Computed values

- the reaction Ru(hfac)2(CO)2* → Ru(hfac)2(CO)* + CO* on Ru(0001) precovered with 3.8 NH per nm², 1.59 nm² cell, hfac: hexafluoroacetylacetonate: harmonic transition-state theory on rev-vdW-DF2 (remark: this method missed its lab check on clean surfaces' barriers; may be too fast, as any rise to the separated fragments isn't counted) log10 of the forward rate constant in s⁻¹ (200 °C) 12.0, log10 of the forward rate constant in s⁻¹ (300 °C) 12.2, log10 of the forward rate constant in s⁻¹ (400 °C) 12.3